DFT results

| formula | system | theory | remark | binding energy E_b of the aluminum 2p3/2 level with respect to the vacuum level of the surface without adsorbates (calibrated to one measured line) [eV] |
|---|---|---|---|---|
| bare monoclinic HfO2(-111) | Al atom (bonded to O and 2 C, and to O of the surface) of intact adsorbed AlMe2(OiPr), coverage 0.76 per nm² | r²SCAN ΔSCF on r²SCAN+rVV10 geometries | its lab check passed, but had no case like this; its calibration, in a metal, may not carry over | 78.27 |